| formula | symmetry | functional | formation energy [eV/atom] | measured |
|---|---|---|---|---|
| Co₄FeZr | F4̄3m | r²SCAN | -0.15 | - |
| MgFeP | P4/nmm | r²SCAN+rVV10 | -0.53 | - |
| alumina (Al₂O₃) | Cmc2₁ | r²SCAN+D4 | -3.23 | Al2O3 (phase not stated): formation enthalpy -3.474 eV/atom (298.15 K) |
| Rb2CuCl4 | P21/c | r²SCAN+rVV10 | -1.64 | - |
| Bi₂Mg₂Ba | P3̄m1 | r²SCAN+rVV10 | -0.79 | - |
| calcium bismuthide (Ca₃Bi₂) | P3̄m1 | r²SCAN+rVV10 | -1.03 | formation enthalpy -448 kJ/mol, or -0.928 eV/atom (La2O3 type (D5_2), 298 K) |
| AuCsAs | Cmce | r²SCAN | -0.60 | - |
| LiAlSiO4 | Pc | HSE06 | -2.90 | LiAlSiO4 (phase not stated): formation enthalpy -2124.2 kJ/mol (298 K) |
| CdCO3 | R3m | r²SCAN | -1.36 | CdCO3 (otavite, R-3c): formation enthalpy -750.6 kJ/mol (298 K) |
| Sc2BC2 | I4/mmm | PBE | -0.58 | - |
| Ag2Mn3Cl8 | C2/m | r²SCAN+U+rVV10 | -1.29 | - |
| Ru₄MnSi₃ | P4/mmm | PBE | -0.54 | - |
| Sn₅Ag₆Se₈ | P3m1 | PBE | -0.23 | - |
| TiMgLi₂O₄ | P4₁22 | r²SCAN | -2.90 | - |
| CuIr₂Zr | Pmmn | r²SCAN | -0.48 | - |
| CoMnF8 | P-1 | r²SCAN+U | -2.05 | - |
| Al₃La₂I₁₂Cl₃ | R3 | r²SCAN | -1.37 | - |
| MnZn₂MgO₄ | P3m1 | r²SCAN+U+rVV10 | -2.06 | - |
| TcLi₂I₆ | R3̄ | r²SCAN+rVV10 | -0.75 | - |
| TlPr₂Sb₄ | P4̄m2 | r²SCAN+rVV10 | -0.78 | - |
| NdLiO₂ | P4̄m2 | r²SCAN | -2.94 | - |
| CoTiH₅ | P4/mmm | r²SCAN | -0.04 | - |
| MnPbI₄ | P2/m | r²SCAN+U+rVV10 | -0.77 | - |
| MgLi₂S₂ | P6₃mc | r²SCANh | -1.57 | - |